compound  case  method  remark  out-of-plane polar cation-anion offset in cation plane 7 [Å]  out-of-plane polar cation-anion offset in cation plane 8 [Å]  out-of-plane polar cation-anion offset in cation plane 9 [Å]  out-of-plane polar cation-anion offset in cation plane 10 [Å]  out-of-plane polar cation-anion offset in cation plane 11 [Å]  out-of-plane polar cation-anion offset in cation plane 12 [Å]
a shorted capacitor of tetragonal (P4mm) BaTiO3 (001) between Cr(001) electrodes  16 cation planes thick, ending in TiO2 below and BaO above, bcc Cr strained to fit the film, abrupt single-domain model, polarized away from the top interface, reached by spontaneous reversal from the opposite polarity, planes counted from the interface that the polarization points away from  r2SCAN+rVV10  not checked against measurements  0.14  0.15  0.13  0.14  0.12  0.13